Calculated properties

## Y₃Ni₂Ge₂ (yttrium nickel germanide) (space group Immm)
r2SCAN results
theoretical VBM–CBM gap: 0.00 eV